compound	symmetry	system	method	result
Al6 Co5	C2/m	-	DFT (r2SCAN)	lattice constant a 6.853 Å; unit cell dimension b 11.98 Å; cell parameter along the c axis 4.001 Å
Cu1 Ga1 O4 Sn2	C2/m	neutral vacant O site (next to 1 Cu, 2 Ga and 1 Sn), simulation box of 32 atoms	DD-PBE0	calculated largest eigenvalue gap in the neighborhood of the Fermi level 1.286 eV; calculated highest occupied to lowest unoccupied eigenvalue gap 1.286 eV